Relaxed structures from a DFT study of interstitial H in amorphous In-Sn-Zn oxide (In:Sn:Zn = 3:1:2)

They can include metastable forms and reference structures, such as a clean host or a free molecule. Learned potentials proposed many of the starting structures, and made any amorphous part.

A periodic cell (HIn30O85Sn10Zn20, charge -1), relaxed in HSE06:
146
Lattice="12.2868 0 0 0 12.2868 0 0 0 12.2868" pbc="T T T"
Zn 7.191 1.582 0.083
O 3.6 3.844 0.14
O 10.506 7.88 0.092
In 6.983 8.041 0.166
O 3.753 9.492 0.351
H 9.854 10.252 0.363
O 4.273 12.227 0.449
O 8.804 0.658 0.486
In 2.224 11.293 0.492
O 1.826 1.292 0.62
O 10.309 4.805 0.678
Zn 3.736 1.837 0.837
O 7.17 3.312 0.879
O 7.873 6.319 0.854
O 7.253 9.968 0.959
Zn 5.304 10.675 1.115
Zn 9.729 6.724 1.353
Sn 3.592 7.711 1.43
O 1.493 7.813 1.424
Zn 11.105 10.475 1.374
O 11.013 2.073 1.748
Zn 4.262 4.56 1.748
O 5.598 7.706 1.682
Zn 0.797 2.2 1.953
O 4.69 2.591 2.384
Sn 10.732 3.99 2.448
O 0.506 4.235 2.458
O 11.707 9.109 2.533
O 1.586 11.085 2.477
Zn 1.242 6.046 2.566
O 3.247 6.021 2.591
In 9.302 1.043 2.707
O 7.171 1.172 2.78
O 9.848 11.259 2.787
Sn 6.752 3.176 2.852
O 5.819 4.971 2.88
In 8.008 10.018 2.891
O 8.614 8.026 2.967
O 5.792 10.596 3.047
O 8.765 3.546 3.15
O 10.297 5.947 3.132
In 6.928 6.699 3.051
O 3.287 8.701 3.149
Sn 1.321 9.133 3.163
O 1.613 1.83 3.718
In 10.757 7.835 3.841
O 0.664 7.295 4.04
Zn 4.818 9.277 4.116
In 6.163 0.052 4.205
In 3.849 2.373 4.292
O 11.038 3.625 4.418
In 1.728 12.129 4.413
O 4.018 0.342 4.536
O 2.964 4.154 4.569
In 4.04 5.943 4.643
O 5.563 7.431 4.591
O 7.92 11.071 4.643
O 9.728 1.018 4.726
O 6.056 2.855 4.822
In 0.869 3.601 4.77
O 1.716 10.048 4.902
In 9.476 4.932 4.95
O 7.456 5.477 5.032
In 10.132 11.306 5.033
O 10.983 9.311 5.218
O 12.129 11.829 5.737
O 8.116 8.516 5.832
Zn 10.342 2.268 6.007
Zn 0.932 6.899 5.966
O 4.934 9.912 5.955
O 0.649 5.066 6.192
O 10.108 6.398 6.256
O 2.992 6.912 6.314
O 6.124 12.246 6.264
O 0.049 2.446 6.41
Sn 6.746 3.992 6.407
In 6.817 7.062 6.363
O 2.187 0.477 6.482
O 5.097 5.32 6.514
In 7.16 10.264 6.458
O 8.853 3.685 6.622
In 0.624 10.007 6.661
In 3.996 11.726 6.671
In 10.001 8.492 6.866
O 9.52 10.63 6.965
O 0.117 8.108 7.281
Sn 0.341 0.693 7.405
O 2.782 3.582 7.443
In 4.054 8.629 7.366
O 2.633 10.118 7.536
Sn 3.373 5.428 7.818
Zn 6.449 0.908 7.886
O 10.647 1.127 7.856
O 6.048 2.87 7.854
In 0.657 3.902 7.924
O 7.306 5.603 7.905
O 6.238 8.491 7.883
In 9.469 5.529 8.121
O 7.256 11.02 8.416
O 4.521 0.478 8.459
Zn 3.352 2.077 8.454
O 0.278 11.228 8.513
In 9.239 11.939 8.5
O 9.308 7.619 8.565
O 1.161 1.871 8.837
O 11.015 4.219 8.8
O 4.12 7.1 8.768
O 8.19 1.456 8.864
O 1.613 5.678 8.89
Zn 9.964 2.472 9.111
Zn 0.711 7.498 9.075
Zn 2.017 10.506 9.359
In 5.917 6.015 9.5
O 4.496 9.969 9.548
Zn 7.028 2.812 9.577
Sn 6.487 9.613 9.61
O 4.165 4.757 9.688
O 11.573 8.593 10.023
O 1.825 8.71 10.222
O 9.831 11.242 10.284
O 3.363 1.972 10.457
O 9.527 5.841 10.476
Sn 9.827 7.862 10.476
Zn 11.743 11.145 10.533
In 4.599 0.019 10.564
O 6.81 4.468 10.564
O 5.905 7.789 10.681
In 3.78 8.344 10.69
O 2.341 11.854 10.712
O 8.164 8.95 10.802
Sn 1.416 1.58 10.864
O 5.971 1.736 10.941
O 9.747 3.061 10.992
Zn 4.798 3.352 10.96
In 11.342 4.662 11.014
O 6.434 11.11 11.019
O 11.896 0.783 11.101
O 0.865 3.536 11.082
In 2.329 5.116 11.079
O 0.482 6.193 11.341
In 8.441 11.043 11.802
In 0.341 8.242 11.926
In 8.358 4.569 11.972
O 3.49 6.702 11.957
Zn 10.442 1.559 12.064
O 0.289 10.385 12.243

A periodic cell (HIn30O85Sn10Zn20, charge -1), relaxed in r2SCAN:
146
Lattice="12.2868 0 0 0 12.2868 0 0 0 12.2868" pbc="T T T"
O 0.27 10.408 0.013
O 3.567 3.803 0.078
O 8.72 0.926 0.234
In 6.924 8.014 0.274
O 10.52 8.255 0.318
O 3.735 9.453 0.423
O 4.266 12.233 0.44
In 2.21 11.303 0.528
O 1.793 1.262 0.608
O 6.871 3.45 0.703
O 10.351 4.981 0.704
Zn 3.689 1.812 0.84
O 7.917 6.312 0.931
O 7.07 9.968 1.026
Zn 5.207 10.696 1.247
Zn 11.059 10.24 1.25
Zn 9.752 6.849 1.43
Sn 3.571 7.653 1.48
O 1.457 7.813 1.5
O 11.063 2.123 1.592
Zn 4.259 4.533 1.683
O 5.563 7.567 1.749
O 9.447 11.173 1.655
Zn 0.758 2.188 1.933
In 9.251 1.03 2.417
O 4.601 2.566 2.368
Sn 10.682 4.004 2.421
O 0.481 4.235 2.5
O 7.083 1.083 2.587
O 3.203 5.933 2.57
O 1.776 11.065 2.552
Sn 6.693 3.094 2.707
Zn 1.206 6.032 2.68
O 8.756 3.277 2.754
O 11.774 9.347 2.759
O 5.764 4.9 2.932
O 8.607 8.004 2.948
In 7.985 10.027 2.921
In 7 6.576 3.071
O 5.715 10.599 3.163
O 10.326 5.981 3.264
O 3.331 8.551 3.275
Sn 1.408 9.145 3.268
O 1.597 1.807 3.704
H 9.821 10.001 3.765
In 10.739 7.974 3.905
O 0.672 7.312 4.107
In 6.133 0.152 4.206
Zn 4.857 9.221 4.209
O 10.066 0.818 4.312
In 3.806 2.385 4.316
O 10.949 3.558 4.369
In 1.74 12.134 4.482
O 3.976 0.345 4.618
O 2.903 4.16 4.59
In 4.073 5.908 4.601
O 5.631 7.386 4.591
O 7.922 11.275 4.576
O 6.095 2.709 4.718
In 0.82 3.562 4.739
O 7.646 5.447 4.934
O 1.846 10.057 5.009
In 10.227 11.194 5.071
In 9.735 5.029 5.213
O 11.215 9.148 5.556
Zn 10.288 2.115 5.733
O 8.115 8.584 5.839
O 12.188 11.764 5.769
Zn 0.978 6.844 6.027
O 0.395 5.049 6.126
O 5.032 9.805 6.087
Sn 6.857 3.911 6.267
O 3.029 6.789 6.318
In 6.879 7.025 6.307
O 6.115 12.254 6.299
O 12.237 2.376 6.355
O 8.875 3.413 6.379
O 5.176 5.237 6.428
In 7.215 10.387 6.387
O 10.061 6.457 6.612
O 2.204 0.537 6.655
In 0.671 9.878 6.744
In 4 11.647 6.698
In 9.91 8.557 7.024
O 9.491 10.708 6.99
O 2.729 3.499 7.33
Sn 0.253 0.655 7.433
O 0.392 7.956 7.497
In 4.057 8.545 7.461
O 2.67 10.1 7.594
O 6.108 2.845 7.74
O 7.426 5.513 7.743
Sn 3.455 5.288 7.804
Zn 6.423 0.919 7.94
O 10.559 1.052 7.874
In 0.572 3.881 7.865
O 6.239 8.092 8.103
Zn 3.156 1.888 8.275
O 7.278 10.88 8.425
O 4.519 0.432 8.459
In 9.395 5.718 8.483
O 0.25 11.177 8.543
In 9.202 11.901 8.679
O 0.986 1.924 8.847
O 10.935 4.247 8.807
O 9.124 7.883 8.766
O 3.931 7.043 8.859
O 8.146 1.436 8.982
Zn 9.871 2.529 9.001
O 1.689 5.437 8.955
Zn 0.828 7.336 9.243
In 6.018 6.149 9.351
Zn 2.006 10.476 9.388
Zn 6.996 2.985 9.467
O 4.435 4.703 9.549
O 4.529 9.893 9.53
Sn 6.52 9.547 9.682
O 11.61 8.815 10.106
O 3.228 1.954 10.316
O 7.229 4.694 10.295
O 1.844 8.719 10.311
Zn 11.735 11.026 10.493
O 9.76 11.051 10.48
In 4.573 12.268 10.54
O 9.704 6.112 10.611
Sn 9.858 8.159 10.619
O 5.878 1.812 10.737
In 3.798 8.303 10.74
O 2.329 11.817 10.726
Zn 4.617 3.262 10.804
O 5.889 7.764 10.773
Sn 1.335 1.565 10.859
O 11.839 0.696 11.034
O 9.748 3.184 10.974
In 11.337 4.699 11.015
O 8.111 9.013 11.047
O 6.418 11.168 10.987
In 2.287 5.075 11.096
O 0.795 3.528 11.242
O 0.461 6.313 11.153
Zn 10.471 1.643 11.943
In 8.375 4.611 12.018
O 3.414 6.65 11.989
In 0.444 8.29 11.962
In 8.314 11.158 12.015
Zn 7.106 1.753 12.126

A periodic cell (HIn30O85Sn10Zn20, charge -1), relaxed in HSE06:
146
Lattice="12.2868 0 0 0 12.2868 0 0 0 12.2868" pbc="T T T"
O 0.267 10.41 0.026
O 3.556 3.832 0.064
O 8.704 0.914 0.246
In 6.923 8.021 0.263
O 10.514 8.247 0.313
O 3.732 9.443 0.415
O 4.258 12.232 0.435
In 2.201 11.313 0.525
O 1.79 1.273 0.606
O 6.916 3.451 0.72
O 10.335 4.968 0.713
Zn 3.686 1.817 0.831
O 7.917 6.334 0.914
O 7.076 9.965 1.012
Zn 5.194 10.676 1.237
Zn 11.052 10.225 1.266
Zn 9.742 6.857 1.446
Sn 3.565 7.663 1.483
O 1.457 7.82 1.496
O 11.049 2.124 1.613
Zn 4.271 4.549 1.676
O 5.554 7.568 1.724
O 9.436 11.17 1.654
Zn 0.747 2.179 1.945
O 4.61 2.581 2.348
In 9.237 1.03 2.423
Sn 10.686 4.004 2.426
O 0.474 4.239 2.504
O 1.762 11.073 2.546
O 7.084 1.1 2.625
O 3.216 5.949 2.583
Sn 6.709 3.105 2.714
Zn 1.217 6.037 2.687
O 8.767 3.281 2.784
O 11.774 9.325 2.768
O 5.792 4.906 2.902
In 7.993 10.024 2.907
O 8.593 8.011 2.963
In 6.979 6.601 3.063
O 5.708 10.586 3.151
O 10.336 6.001 3.261
O 3.322 8.587 3.251
Sn 1.407 9.157 3.259
O 1.585 1.802 3.718
H 9.85 10.012 3.777
In 10.784 7.958 3.936
O 0.693 7.322 4.114
In 6.12 0.121 4.192
Zn 4.847 9.215 4.218
O 10.045 0.813 4.312
In 3.824 2.38 4.285
O 10.965 3.6 4.375
In 1.734 12.136 4.491
O 3.975 0.353 4.614
O 2.916 4.138 4.581
In 4.076 5.882 4.618
O 5.606 7.371 4.577
O 7.898 11.247 4.564
O 6.083 2.747 4.704
In 0.829 3.555 4.757
O 7.63 5.464 4.919
O 1.812 10.07 4.998
In 10.221 11.201 5.075
In 9.695 5.043 5.183
O 11.206 9.125 5.595
Zn 10.296 2.141 5.696
O 12.175 11.763 5.779
O 8.051 8.572 5.857
Zn 1.016 6.833 6.033
O 5.018 9.791 6.104
Sn 6.863 3.918 6.246
O 0.461 5.031 6.151
O 8.864 3.421 6.323
O 3.066 6.761 6.334
In 6.833 7.002 6.303
O 6.095 12.241 6.285
O 12.229 2.37 6.366
O 5.206 5.242 6.423
In 7.189 10.387 6.378
O 10.083 6.463 6.571
O 2.195 0.527 6.652
In 3.992 11.645 6.705
In 0.67 9.877 6.751
In 9.833 8.564 6.992
O 9.457 10.717 6.971
Sn 0.245 0.65 7.437
O 2.741 3.514 7.352
O 0.501 7.959 7.504
In 4.051 8.551 7.501
O 2.676 10.111 7.586
O 6.134 2.841 7.702
O 7.471 5.507 7.728
Sn 3.474 5.29 7.828
Zn 6.413 0.928 7.916
O 10.572 1.028 7.918
In 0.595 3.875 7.88
O 6.24 8.047 8.121
Zn 3.138 1.88 8.275
In 9.438 5.724 8.447
O 7.278 10.832 8.417
O 4.515 0.427 8.464
O 0.262 11.176 8.539
In 9.176 11.897 8.668
O 0.989 1.914 8.848
O 10.947 4.248 8.805
O 9.179 7.861 8.757
O 3.908 7.044 8.875
O 8.134 1.428 8.969
Zn 9.889 2.507 9.027
O 1.724 5.403 9.017
In 6.072 6.157 9.341
Zn 0.876 7.33 9.252
Zn 6.98 3.001 9.441
Zn 2.012 10.475 9.392
O 4.562 4.688 9.452
O 4.527 9.842 9.508
Sn 6.507 9.536 9.685
O 11.598 8.833 10.132
O 3.215 1.964 10.325
O 7.25 4.696 10.301
O 1.847 8.721 10.336
Zn 11.714 11.031 10.497
O 9.737 11.095 10.479
In 4.575 0.017 10.55
O 9.714 6.106 10.594
Sn 9.864 8.138 10.621
O 5.862 1.842 10.74
In 3.798 8.279 10.744
O 2.338 11.825 10.732
Zn 4.587 3.301 10.775
O 5.891 7.76 10.776
Sn 1.33 1.568 10.863
O 9.754 3.177 10.979
In 11.317 4.695 11.016
O 8.116 9.002 11.019
O 6.401 11.159 10.973
O 11.849 0.701 11.051
In 2.218 5.086 11.165
O 0.43 6.316 11.174
O 0.765 3.52 11.258
Zn 10.466 1.637 11.961
In 8.377 4.628 12.017
O 3.39 6.649 12.003
In 0.436 8.303 11.964
In 8.302 11.158 12.005
Zn 7.113 1.777 12.109

A periodic cell (HIn30O85Sn10Zn20, charge -1), relaxed in r2SCAN:
146
Lattice="12.2868 0 0 0 12.2868 0 0 0 12.2868" pbc="T T T"
Zn 7.043 1.61 0.101
O 3.572 3.766 0.165
O 10.461 7.983 0.18
O 8.726 0.816 0.28
In 6.964 7.982 0.255
O 3.82 9.439 0.399
In 2.315 11.258 0.489
O 4.327 12.203 0.472
O 1.878 1.284 0.578
O 10.306 4.844 0.652
Zn 3.796 1.76 0.906
O 7.01 3.364 0.858
O 7.87 6.251 0.895
O 7.213 9.864 1.111
Zn 5.4 10.692 1.149
Zn 9.711 6.735 1.411
Sn 3.607 7.661 1.479
O 1.503 7.796 1.47
O 10.934 2.09 1.637
Zn 11.482 10.781 1.554
O 9.555 11.068 1.658
Zn 1.037 2.453 1.802
Zn 4.252 4.503 1.762
O 5.593 7.605 1.766
Sn 10.674 3.961 2.409
O 0.488 4.227 2.422
In 9.332 0.788 2.456
O 4.665 2.539 2.457
O 1.9 10.965 2.483
H 11.757 0.789 2.584
O 7.206 1.173 2.645
Zn 1.213 6.029 2.622
O 3.201 5.95 2.575
O 11.785 9.224 2.624
Sn 6.752 3.185 2.856
O 5.722 4.948 2.994
O 8.676 7.916 2.979
O 11.749 12.187 2.978
O 8.68 3.82 3.113
In 6.96 6.623 3.124
In 8.151 9.994 3.056
O 10.45 5.926 3.165
Sn 1.422 9.107 3.236
O 3.369 8.566 3.297
O 5.963 10.673 3.251
O 1.646 1.857 3.658
In 10.806 7.861 3.816
O 0.705 7.283 4.096
Zn 4.905 9.32 4.179
In 6.239 0.257 4.255
In 1.207 12.141 4.292
In 3.748 2.363 4.36
O 10.971 3.495 4.363
O 9.489 0.877 4.554
O 2.902 4.181 4.597
In 4.031 5.965 4.616
O 5.576 7.457 4.663
O 4.25 0.455 4.847
O 6.131 2.743 4.824
In 0.803 3.563 4.764
In 9.491 4.91 4.968
O 1.639 10.132 4.952
O 7.453 5.469 5.07
In 9.973 11.2 5.115
O 11.011 9.239 5.319
O 8.085 8.538 5.774
Zn 10.208 2.128 5.852
O 11.886 11.755 5.855
Zn 0.924 6.87 6.03
O 4.933 10.023 6.055
O 7.023 12.179 6.097
O 0.558 5.038 6.183
O 1.947 0.462 6.341
O 2.978 6.913 6.335
O 12.185 2.396 6.367
Sn 6.736 3.928 6.407
O 10.016 6.339 6.366
In 6.823 7.028 6.395
O 5.085 5.269 6.506
O 8.802 3.554 6.575
In 7.142 10.172 6.624
In 3.68 11.675 6.626
In 0.514 9.943 6.701
In 9.979 8.417 6.919
O 9.409 10.542 7.077
Sn 0.207 0.674 7.437
O 2.783 3.526 7.404
O 0.081 8.016 7.386
In 4.067 8.646 7.435
O 2.534 10.053 7.582
Zn 6.514 0.786 7.738
O 10.509 1.053 7.847
O 5.918 2.759 7.828
Sn 3.357 5.402 7.794
In 0.624 3.844 7.9
O 7.281 5.53 7.929
O 6.27 8.486 7.927
In 9.415 5.542 8.243
O 4.591 0.387 8.274
Zn 3.809 2.233 8.343
O 9.178 7.677 8.639
O 7.189 11.035 8.563
O 0.214 11.197 8.574
In 9.192 11.878 8.662
O 10.983 4.214 8.793
O 4.117 7.067 8.798
O 8.136 1.436 8.873
O 0.925 1.911 8.854
O 1.607 5.606 8.89
Zn 9.874 2.503 9.004
Zn 0.667 7.42 9.196
Zn 1.925 10.449 9.407
In 5.896 5.972 9.537
Zn 6.962 2.743 9.569
O 4.486 9.932 9.553
O 4.154 4.691 9.676
Sn 6.49 9.584 9.742
O 11.547 8.682 10.074
O 3.357 1.942 10.267
O 1.803 8.68 10.289
O 6.808 4.402 10.543
O 9.513 5.881 10.502
Sn 9.808 7.915 10.535
O 9.793 11.152 10.484
In 4.596 12.241 10.491
Zn 11.731 11.085 10.555
O 5.906 7.746 10.73
In 3.769 8.311 10.736
O 2.392 11.818 10.695
Sn 1.429 1.566 10.804
O 5.887 1.686 10.905
O 9.726 3.097 10.924
Zn 4.737 3.29 10.977
In 11.326 4.645 10.994
O 8.152 8.979 10.954
O 11.922 0.72 11.12
In 2.312 5.099 11.068
O 0.861 3.523 11.189
O 0.435 6.254 11.225
O 6.368 11.057 11.177
Zn 10.435 1.575 11.931
In 8.341 4.535 11.98
O 3.485 6.642 11.979
In 0.305 8.265 12.011
In 8.43 11.028 12.056
O 0.322 10.406 12.274

A periodic cell (HIn30O85Sn10Zn20, charge -1), relaxed in HSE06:
146
Lattice="12.2868 0 0 0 12.2868 0 0 0 12.2868" pbc="T T T"
Zn 7.06 1.634 0.073
O 3.572 3.781 0.165
In 6.958 7.993 0.249
O 10.463 7.973 0.169
O 8.716 0.802 0.282
O 3.818 9.431 0.397
In 2.311 11.257 0.479
O 4.32 12.199 0.464
O 1.875 1.3 0.572
O 10.3 4.825 0.667
O 7.87 6.269 0.849
Zn 3.789 1.762 0.901
O 7.055 3.36 0.873
O 7.213 9.873 1.094
Zn 5.38 10.68 1.17
Zn 9.698 6.729 1.402
Sn 3.605 7.665 1.482
O 1.51 7.801 1.462
Zn 11.489 10.77 1.546
O 9.561 11.07 1.629
O 10.906 2.089 1.677
Zn 1.023 2.433 1.83
Zn 4.266 4.515 1.762
O 5.59 7.609 1.755
O 4.675 2.544 2.446
Sn 10.666 3.967 2.43
O 0.476 4.221 2.438
In 9.317 0.762 2.461
O 1.886 10.959 2.461
H 11.723 0.789 2.597
Zn 1.222 6.028 2.613
O 3.216 5.962 2.592
O 11.788 9.212 2.615
O 7.217 1.187 2.692
Sn 6.77 3.193 2.864
O 5.755 4.95 2.968
O 8.646 7.915 2.972
In 8.16 9.996 3.038
O 11.764 12.181 2.966
O 8.685 3.833 3.136
In 6.937 6.646 3.133
O 10.438 5.941 3.168
Sn 1.418 9.106 3.216
O 5.943 10.666 3.24
O 3.36 8.589 3.276
O 1.647 1.849 3.678
In 10.81 7.865 3.801
O 0.706 7.287 4.082
In 6.236 0.228 4.25
Zn 4.888 9.317 4.192
In 3.765 2.363 4.334
In 1.185 12.132 4.292
O 10.975 3.532 4.382
O 9.527 0.862 4.544
O 2.912 4.164 4.599
In 4.021 5.949 4.643
O 5.552 7.441 4.667
O 6.122 2.784 4.817
In 0.806 3.553 4.78
O 4.273 0.48 4.874
O 1.603 10.13 4.925
In 9.473 4.926 4.971
O 7.442 5.487 5.08
In 9.957 11.186 5.118
O 10.978 9.22 5.311
Zn 10.209 2.142 5.832
O 8.058 8.525 5.797
O 11.873 11.739 5.865
Zn 0.928 6.86 6.015
O 4.923 10.024 6.066
O 7.016 12.161 6.086
O 0.593 5.021 6.198
O 1.932 0.425 6.334
O 2.985 6.902 6.348
O 12.187 2.387 6.374
Sn 6.733 3.941 6.398
O 10.017 6.329 6.376
In 6.796 7.023 6.405
O 8.781 3.557 6.548
O 5.085 5.27 6.521
In 7.135 10.165 6.627
In 3.682 11.683 6.632
In 0.519 9.952 6.692
In 9.953 8.409 6.904
O 9.4 10.537 7.071
Sn 0.203 0.666 7.436
O 2.782 3.548 7.438
O 0.101 8.036 7.354
In 4.07 8.659 7.462
O 2.54 10.057 7.568
Zn 6.519 0.789 7.723
O 5.93 2.764 7.811
Sn 3.351 5.415 7.812
O 10.52 1.035 7.872
In 0.626 3.839 7.913
O 7.285 5.539 7.935
O 6.262 8.485 7.929
In 9.421 5.551 8.247
O 4.593 0.387 8.275
Zn 3.818 2.241 8.351
O 9.204 7.671 8.639
O 7.196 11.012 8.557
O 0.228 11.2 8.576
In 9.186 11.869 8.654
O 0.929 1.898 8.848
O 10.982 4.219 8.794
O 4.127 7.066 8.795
O 8.14 1.427 8.871
O 1.606 5.62 8.907
Zn 9.896 2.488 9.022
Zn 0.684 7.44 9.159
Zn 1.936 10.447 9.404
In 5.901 5.971 9.539
O 4.487 9.908 9.55
Zn 6.96 2.745 9.551
O 4.16 4.709 9.681
Sn 6.486 9.581 9.738
O 11.558 8.606 10.071
O 3.354 1.938 10.273
O 1.817 8.672 10.282
O 6.824 4.408 10.536
O 9.531 5.879 10.5
Sn 9.806 7.903 10.538
O 9.792 11.15 10.472
In 4.597 12.254 10.501
Zn 11.731 11.134 10.563
O 5.91 7.746 10.726
In 3.773 8.306 10.745
O 2.399 11.822 10.698
Sn 1.431 1.577 10.801
O 5.879 1.702 10.898
O 9.739 3.104 10.933
O 8.151 8.972 10.937
Zn 4.726 3.303 10.975
In 11.332 4.65 11.005
O 11.929 0.75 11.139
In 2.306 5.108 11.084
O 6.37 11.06 11.15
O 0.867 3.526 11.151
O 0.45 6.218 11.305
Zn 10.432 1.595 11.967
In 8.347 4.545 11.974
O 3.487 6.649 11.989
In 0.306 8.25 11.995
In 8.428 11.028 12.039
O 0.326 10.393 12.254

A periodic cell (In30O85Sn10Zn20), relaxed in r2SCAN:
145
Lattice="12.2868 0 0 0 12.2868 0 0 0 12.2868" pbc="T T T"
Zn 7.131 1.565 0.118
O 10.418 8.018 0.144
O 3.576 3.784 0.168
In 6.931 7.915 0.188
O 8.816 0.726 0.291
O 3.767 9.425 0.274
In 2.216 11.315 0.434
O 4.228 12.234 0.391
Zn 5.314 10.65 0.53
O 1.828 1.29 0.551
O 10.322 4.879 0.633
O 7.05 3.343 0.812
Zn 3.734 1.806 0.873
O 7.878 6.244 0.902
O 7.02 9.886 1.039
Zn 9.74 6.74 1.38
O 1.567 7.79 1.445
Sn 3.648 7.685 1.457
O 10.972 2.115 1.585
Zn 11.499 10.765 1.702
Zn 0.758 2.234 1.823
Zn 4.198 4.487 1.803
O 5.631 7.596 1.756
O 9.43 10.925 1.78
O 4.688 2.507 2.421
Sn 10.667 3.979 2.39
O 1.643 11.01 2.396
In 9.524 0.74 2.49
O 0.477 4.201 2.462
O 11.806 9.05 2.483
O 7.325 1.172 2.6
Zn 1.25 5.992 2.611
O 3.237 6.011 2.621
Sn 6.778 3.167 2.8
In 8.05 9.783 2.849
O 5.71 4.902 2.997
O 8.707 7.851 2.965
O 8.666 3.914 3.056
In 6.973 6.542 3.1
O 10.477 5.909 3.173
O 3.468 8.817 3.152
Sn 1.446 9.101 3.179
O 11.377 11.984 3.27
O 1.587 1.775 3.604
In 10.894 7.796 3.822
O 0.782 7.287 4.08
O 6.632 10.57 4.059
Zn 4.99 9.318 4.222
In 1.067 12.123 4.238
In 3.689 2.211 4.269
O 10.905 3.388 4.333
In 6.57 0.475 4.426
O 2.919 4.07 4.521
O 9.225 0.775 4.632
In 4.079 5.853 4.638
O 5.586 7.423 4.627
In 0.783 3.528 4.704
O 4.462 0.415 4.793
O 6.28 2.725 4.803
O 1.607 10.133 4.891
In 9.513 4.889 4.966
O 7.474 5.466 5.062
In 10.241 11.309 5.085
O 10.966 9.299 5.192
O 8.116 8.582 5.711
Zn 10.15 2.093 5.899
Zn 0.96 6.857 6.012
O 12.023 11.762 5.96
O 0.504 5.037 6.088
O 4.907 10.027 6.069
O 7.072 0.007 6.308
O 2.028 0.552 6.286
O 12.182 2.39 6.338
O 10.015 6.382 6.319
O 2.99 6.886 6.303
In 6.873 7.054 6.346
Sn 6.762 3.928 6.414
O 5.093 5.232 6.505
In 7.125 10.234 6.478
O 8.824 3.546 6.577
In 3.727 11.726 6.565
In 0.594 9.942 6.718
In 9.971 8.483 6.854
O 9.448 10.61 6.943
O 0.055 8.037 7.318
O 2.755 3.562 7.377
In 4.073 8.662 7.435
Sn 0.289 0.722 7.462
O 2.552 10.095 7.553
O 10.533 1.067 7.822
In 0.598 3.893 7.84
Sn 3.34 5.414 7.79
Zn 6.502 0.82 7.9
O 5.941 2.804 7.875
O 7.313 5.542 7.894
O 6.266 8.439 7.862
In 9.439 5.6 8.218
O 4.568 0.43 8.28
Zn 3.812 2.309 8.339
O 7.253 10.946 8.521
O 9.178 7.741 8.592
O 0.241 11.234 8.587
In 9.202 11.869 8.595
O 0.949 1.99 8.844
O 10.977 4.244 8.772
O 4.098 7.063 8.773
O 1.568 5.647 8.85
O 8.168 1.422 8.964
Zn 9.894 2.511 8.997
Zn 0.646 7.442 9.176
Zn 1.945 10.46 9.39
In 5.897 5.964 9.461
O 4.477 9.87 9.477
Zn 7.007 2.768 9.613
O 4.139 4.697 9.664
Sn 6.476 9.545 9.658
O 11.555 8.669 10.045
O 3.365 2.003 10.274
O 1.782 8.7 10.265
In 4.534 0.073 10.44
O 9.778 11.094 10.429
O 6.788 4.439 10.55
O 9.509 5.923 10.469
Sn 9.796 7.96 10.495
Zn 11.721 11.123 10.529
O 2.357 11.865 10.644
O 5.903 7.727 10.667
In 3.736 8.26 10.672
Sn 1.42 1.617 10.788
O 5.918 1.705 10.948
O 9.723 3.132 10.913
Zn 4.798 3.347 11.013
In 11.334 4.69 10.972
O 8.116 8.984 10.967
O 11.907 0.763 11.054
In 2.315 5.107 11.08
O 6.319 11.073 11.088
O 0.851 3.558 11.172
O 0.453 6.279 11.254
Zn 10.437 1.604 11.893
In 8.355 4.553 11.958
O 3.533 6.627 11.977
In 0.276 8.294 12.028
In 8.431 10.994 12.02
O 0.226 10.443 12.28
